Calculated properties

Q: What does r2SCAN, of the electrons alone, at long wavelengths give for LiNa5O2Se in #123?
A: The refractive index is 1.772 and the birefringence is 0.077.

Q: What does r2SCAN+rVV10 give for Ni2Hf3Ge3 in #63?
A: The density is 11.49 g/cm³, the energy above competing phases is 24 meV/atom, the cohesive energy is 6.02 eV/atom and the states at Fermi level is 0.44 per eV per atom.

Task: estimate the HSE06 result for Si17N21 in #12.
Answer: band gap by HSE06 3.01 eV

Q: What does r2SCAN+rVV10 give for K2PoI6 in Fm-3m?
A: The density is 4.40 g/cm³, the energy above competing phases is 51 meV/atom and the cohesive energy is 2.32 eV/atom.

Task: estimate the r2SCAN result for ZrBa2S4 in #64.
Answer: volume 28 Å³ per atom

Q: What does vdW-DF-cx give for Ge2Br in #164?
A: The volume is 28 Å³ per atom.

Q: What does r2SCAN+rVV10 give for YCu2Si2 in I4/mmm?
A: The density is 5.85 g/cm³, the energy above competing phases is -103 meV/atom, the cohesive energy is 5.09 eV/atom and the states at Fermi level is 0.23 per eV per atom.

Q: What does r2SCAN give for 2H-WSe2 in #194?
A: The electronic permittivity by r2SCAN is 11.73.

Q: What does r2SCAN give for LuTiN2 in R-3m?
A: The shear modulus is 175.5 GPa and the Young's modulus is 422 GPa.

Task: estimate the r2SCAN result for Sn2Pd3Na in #183.
Answer: volume 20 Å³ per atom

Q: What does a learned potential, which relaxed it where DFT didn't give for Ir3La4C3 in #71?
A: The volume, as a learned potential alone relaxes it is 21.71 Å³ per atom, the formation energy, as a learned potential alone relaxes it is -0.394 eV per atom and the energy above rivals, as a learned potential alone relaxes it is 104 meV per atom.

Q: What does strained cells' levels (r2SCAN, without spin-orbit coupling) give for ordered PdBr0.5Cl1.5 in #1 (temperature: 300, bands: hse06, carriers: holes, doping: 19)?
A: The holes' deformation potential is 1.3 eV.

Q: What does r2SCAN give for TiRhGa in F-43m (remark: the magnetic order is undecided)?
A: The largest atomic moment is 0.84 μB, the magnetisation is 0.33 T, the size of the spin polarisation at Fermi level is 56 % and the lead of parallel spins over the best other order is 62 meV per magnetic atom.

Q: What does r2SCAN+U give for monoclinic MnLiO2?
A: The magnetic moment is 0.0 μB per atom.

Q: What does HSE06 give for Y2ONF in #164?
A: The calculated band gap is 4.9 eV.

Task: estimate the r2SCAN, for one domain at 0 K result for langasite-type ZrGa5La3O14.
Answer: size of the longitudinal piezoelectric coefficient d along c 0.0 pC/N

Q: What does r2SCAN+U give for MnAs2O6 in P-31m?
A: The largest atomic moment is 4.34 μB, the magnetisation is 0.00 T and the lead of parallel spins over the best other order is -4 meV per magnetic atom.

Q: What does PBEsol give for SnIrTh in #189?
A: The density is 13.60 g/cm³ and the states at Fermi level is 0.22 per eV per atom.

Task: estimate the r2SCAN result for BiCsBr2F2 in #123.
Answer: volume 33 Å³ per atom

Task: estimate the r2SCAN result for Rh3Ca3NaH12 in #166.
Answer: volume 12 Å³ per atom

Task: estimate the r2SCAN result for ScZnCsSe3 in #63.
Answer: density 4.70 g/cm³, energy above competing phases -22 meV/atom and cohesive energy 3.85 eV/atom

Q: What does r2SCAN give for SrBa3B8S16 in #89?
A: The formation energy is -1.1 eV per atom.

Q: What does r2SCAN with spin-orbit coupling, by independent particles and with the shift to HSE06's gap, at long wavelengths give for dolomite CaMgC2O6 (gap: HSE06, wavelength: 589, thickness: 500)?
A: The long-wave refractive index by independent particles with spin-orbit coupling is 1.63 and the long-wave birefringence by independent particles with spin-orbit coupling is 0.170.

Task: estimate the r2SCAN+rVV10 result for ZrCu4Te4 in #215.
Answer: electron effective mass 1.01 electron masses